DFT results

Task: estimate the DFT (r2SCAN) result for tetragonal CuMg14ZnO16 in P4/mmm.
Answer: formation energy -2.7 eV per atom

Task: estimate the DFT (r2SCAN) result for tetragonal Ba4AuIn3 in P4/mmm.
Answer: formation energy -0.6 eV per atom

Task: estimate the DFT (r2SCAN) result for tetragonal Pd12AgSn3 in P4/mmm.
Answer: formation energy -0.4 eV per atom

Task: estimate the DFT (r2SCAN) result for Sc3FeAl3Sn2 in P-62m.
Answer: formation energy -0.5 eV per atom

Task: estimate the r²SCAN+rVV10 result for triclinic C10H28Cl2N2O2S2 in P-1.
Answer: formation energy -0.3 eV per atom

Task: estimate the DFT (r2SCAN) result for hexagonal Sr2Co12P7 in P-6.
Answer: formation energy -0.5 eV per atom

Task: estimate the r²SCAN+rVV10 result for Tl4Sc3NpTe8 in R-3m.
Answer: formation energy -1.1 eV per atom

Q: What does r²SCAN+rVV10 give for monoclinic C6H10Cl6N4Sn in P21/c?
A: The formation energy is -0.5 eV per atom.

Task: estimate the r²SCAN+rVV10 result for triclinic Se2S in P1.
Answer: formation energy 0.1 eV per atom

Task: estimate the DFT (r2SCAN) result for orthorhombic ZrNiRhCu in Pmmm.
Answer: formation energy -0.5 eV per atom

Task: estimate the DFT (r2SCAN) result for tetragonal Ba2RhZn4 in I4/mmm.
Answer: formation energy -0.3 eV per atom

Task: estimate the DFT (r2SCAN) result for monoclinic Sc6RhZn3 in P21/m.
Answer: formation energy -0.4 eV per atom

Task: estimate the r²SCAN+U result for triclinic AuV2O6 in P-1.
Answer: formation energy -1.8 eV per atom

Task: estimate the DFT (r2SCAN) result for tetragonal Ti5Nb2Pd in I4/mmm.
Answer: formation energy -0.1 eV per atom

Q: What does DFT (r2SCAN) give for monoclinic Mg2Pd5Zn5 in C2/m?
A: The formation energy is -0.5 eV per atom.

Task: estimate the DFT (r2SCAN) result for La2Au3GaGe4 in P-4m2.
Answer: formation energy -0.6 eV per atom

Q: What does DFT (r2SCAN) give for tetragonal BaCuIn2Ge in I4mm?
A: The formation energy is -0.4 eV per atom.

Q: What does r²SCAN+rVV10 give for trigonal Zr3TeI7 in P3m1?
A: The formation energy is -1.1 eV per atom.

Q: What does r²SCAN+rVV10 give for monoclinic C14H20N2O4 in C2/c?
A: The formation energy is -0.3 eV per atom.

Q: What does r²SCAN+rVV10 give for monoclinic K2U2PuS6 in C2/m?
A: The formation energy is -1.9 eV per atom.

Task: estimate the DFT (r2SCAN) result for monoclinic Ca2Au3Zn in Cm.
Answer: formation energy -0.7 eV per atom

Q: What does DFT (r2SCAN) give for orthorhombic Ba2MgPt2 in Ibam?
A: The formation energy is -0.7 eV per atom.

Task: estimate the DFT (r2SCAN) result for tetragonal MnGaSn in I4/mmm.
Answer: formation energy -0.1 eV per atom

Q: What does r²SCAN+rVV10 give for monoclinic (NO2)ClO4 in C2/c?
A: The formation energy is 0.0 eV per atom.
Experimentally, (NO2)ClO4 (C2/c) has a formation enthalpy of 37 kJ/mol (solid).

Q: What does r²SCAN+U+rVV10 give for NiCl2·6H2O in C2/m?
A: The formation energy is -1.1 eV per atom.
In the lab, it shows a formation enthalpy of -502.67 kcal/mol for NiCl2(H2O)6 (298.15 K).

Q: What does DFT (r2SCAN) give for tetragonal PuOTe in P4/nmm?
A: The formation energy is -2.4 eV per atom.

Task: estimate the r²SCAN+rVV10 result for rhombohedral Ba3IrPt in R-3m.
Answer: formation energy -0.5 eV per atom

Q: What does r²SCAN+U+rVV10 give for monoclinic CsRbNiI4 in P21/m?
A: The formation energy is -1.1 eV per atom.

Q: What does DFT (r2SCAN) give for rhombohedral AgSnSe2 in R-3m?
A: The formation energy is -0.3 eV per atom.
In experiments on AgSnSe2 (Fm-3m), the formation enthalpy is -124.9 kJ/mol (298 K, saturated solid solution based on AgSnSe2, extrapolated from 210-310 C, galvanic cell EMF).

Task: estimate the DFT (r2SCAN) result for monoclinic Hg2OCl in C2/c.
Answer: formation energy -0.6 eV per atom

Task: estimate the DFT (r2SCAN) result for monoclinic KAc2(IO6)(O2) in P2/m.
Answer: formation energy -2.0 eV per atom

Task: estimate the DFT (r2SCAN) result for orthorhombic NbMo14Al in Cmmm.
Answer: formation energy 0.0 eV per atom